DFT (r2SCAN) run on PdGeS3 (space group Pmma), temperature: 300, carriers: holes, doping: 19 finished: AMSET-calculated p-type mobility at 300 K along the axis with the second-highest mobility = 43 cm² V⁻¹ s⁻¹, ratio of POP to total scattering rate for holes in the pristine crystal at T = 300 K = 88 %, hole POP scattering rate at 300 K (undoped crystal) = 38.1 per ps, AMSET-calculated mobility at 300 K for a hole concentration of 10¹⁹ cm⁻³ = 46 cm² V⁻¹ s⁻¹, electrical conductivity σ computed with AMSET for 10¹⁹ cm⁻³ hole doping at 300 K = 74 S/cm, peak p-type ZT at 300 K with an assumed lattice thermal conductivity = 0.22
DFT (r2SCAN) run on CaBe2N2 (space group P-3m1), temperature: 300, carriers: holes, doping: 19 finished: AMSET-calculated p-type mobility at 300 K along the axis with the second-highest mobility = 133 cm² V⁻¹ s⁻¹, ratio of POP to total scattering rate for holes in the pristine crystal at T = 300 K = 89 %, AMSET-calculated mobility at 300 K for a hole concentration of 10¹⁹ cm⁻³ = 57 cm² V⁻¹ s⁻¹, electrical conductivity σ computed with AMSET for 10¹⁹ cm⁻³ hole doping at 300 K = 92 S/cm, peak p-type ZT at 300 K with an assumed lattice thermal conductivity = 0.46, deformation potential E_def of the valence band = 2.5 eV